Calculated properties

When an In atom (with a share of the trapped electrons; neighbours O at 2.12, 2.20 and 2.20 Å; nearest metal In at 2.88 Å; 5.23 Å from the defect) at interstitial H (charge -1; as a hydroxyl; nearest metals In at 2.5 Å, Ga at 2.5 Å, Ga at 2.6 Å, Zn at 2.6 Å and In at 3.1 Å) in reduced-density amorphous InGaZnO4 (ρ = 5.53 g cm⁻³) is calculated with DFT (r2SCAN) (remark: such values missed their lab check, which had only other elements; a learned potential made the glass; metals trap two of the electrons, and in HSE06 such forms are almost never as stable as charge +1; includes a lasting rearrangement of the glass), the ¹¹⁵In quadrupolar coupling constant C_Q is 403 MHz and the η (EFG) is 0.63.